Simulation summary

Se1 Te1 Zr1 in P3m1 was studied in LDA, where its density of states within about 0.4 eV of the Fermi energy equals 0.252 states/eV per atom.
Within r2SCAN, Ta3Nb3W2 in Pmmm is found to have a density of states within about 0.4 eV of the Fermi energy of 1.055 states/eV per atom and an enthalpy of mixing ΔH_mix from the Pmmm end members Ta3W5 and Ta3Nb5 of 17.77 meV per atom.
Within LDA, rock-salt ZrN in Fm-3m is found to have a density of states within about 0.4 eV of the Fermi energy of 0.306 states/eV per atom.
Within TPSS, a Zr_{Ta} center in Si4 Ta1 Ti1 in F222 (25% Zr) is found to have a density of states within about 0.4 eV of the Fermi energy of 0.261 states/eV per atom.
Within LAK, Hf1 Pd2 Si4 Ta1 in Pm (under -1% of biaxial strain in the (100) plane (on the ordered crystal's own axes)) is found to have a density of states within about 0.4 eV of the Fermi energy of 0.346 states/eV per atom.
Nb1 S2 Se2 W1 in Pmm2 was studied in PBE+D3(BJ) (remark: doubtful), where its density of states within about 0.4 eV of the Fermi energy equals 0.445 states/eV per atom.
A Pd_{Ru} center in Co2 Ru1 Ta1 in P4/mmm (25% Pd) was studied in r2SCAN, where its density of states within about 0.4 eV of the Fermi energy equals 0.957 states/eV per atom.
Within PBE+D3(BJ), a V_{Ti}^{0} center (site 2 of 2) in Hf1 Se10 Ti4 in P-3m1 (45-atom cell) is found to have a density of states within about 0.4 eV of the Fermi energy of 0.405 states/eV per atom.
Within PBE, Si4 Ta1 Ti3 in Pmmm is found to have a density of states within about 0.4 eV of the Fermi energy of 0.602 states/eV per atom.
Within vdW-DF-cx, a P_{Te} center (next to 3 Ge and 3 Sb) in Ga1 Ge2 Sb1 Te5 in P3m1 (20% P) is found to have a density of states within about 0.4 eV of the Fermi energy of 0.381 states/eV per atom.
An Al_{Cu} center in As2 Ba1 Cu2 in I4/mmm (1 in 10) was studied in PBEsol, where its density of states within about 0.4 eV of the Fermi energy equals 0.428 states/eV per atom.
An O_{N} center (site 2 of 5) in C1 N5 Ta2 W4 in Cm (20% O) was studied in PBEsol, where its density of states within about 0.4 eV of the Fermi energy equals 0.331 states/eV per atom.
An Al_{Si} center in Ge4 Si1 Sn3 in P3m1 (1 in 4) was studied in PBE, where its density of states within about 0.4 eV of the Fermi energy equals 0.130 states/eV per atom.
A neutral Te vacancy in SnTe2 in I41/amd (24-atom cell) was studied in LDA, where its density of states within about 0.4 eV of the Fermi energy equals 0.518 states/eV per atom.
Within PBEsol, Ag substituting for Au in AuInTe2 in R3m (1 in 7) is found to have a density of states within about 0.4 eV of the Fermi energy of 0.223 states/eV per atom.
Within PBE, Co6 Fe1 Pt1 in Fm-3m is found to have a density of states within about 0.4 eV of the Fermi energy of 1.024 states/eV per atom, a spin polarisation near the Fermi level of -62.18 % and a highest spin magnetic moment among all atomic sites of 2.886 μB.
rammelsbergite (NiAs2) in Pnnm was studied in LDA, where its density of states within about 0.4 eV of the Fermi energy equals 0.373 states/eV per atom.
A V_{Ge}^{0} center (next to 1 Ge and 3 Sn) in Ge3 Sn1 in P6_3mc (32-atom cell) was studied in WC, where its density of states within about 0.4 eV of the Fermi energy equals 0.218 states/eV per atom.
A Hg_{Au} center (next to 12 Cu) in Au2 Cu5 Pd1 in P4/mmm (25% Hg) was studied in PBE, where its density of states within about 0.4 eV of the Fermi energy equals 0.287 states/eV per atom.
Within PBEsol, a neutral Ag vacancy (site 1 of 2) in Ag3In in Cmmm (under +0.5% of biaxial strain in the (110) plane, 32-atom cell) is found to have a density of states within about 0.4 eV of the Fermi energy of 0.313 states/eV per atom.
A Nb_{Ta} center in Mo1 Ta1 in Cmmm (1 in 16) was studied in r2SCAN, where its density of states within about 0.4 eV of the Fermi energy equals 0.677 states/eV per atom.
A Ge_{Si} center in Hf1 Si1 V1 in P4/nmm (1 in 8) was studied in LDA, where its density of states within about 0.4 eV of the Fermi energy equals 0.488 states/eV per atom.
Within PBEsol, a Cu_{Fe} center (site 1 of 2) in C14 ScFe2 in P6_3/mmc (4.17% Cu) is found to have a density of states within about 0.4 eV of the Fermi energy of 0.972 states/eV per atom, a spin polarisation near the Fermi level of -1.30 %, a total magnetic moment per cell of 27.13 μB and a highest spin magnetic moment among all atomic sites of 1.509 μB.
A neutral B vacancy in WMoB in P3m1 (27-atom cell) was studied in r2SCAN, where its density of states within about 0.4 eV of the Fermi energy equals 0.459 states/eV per atom.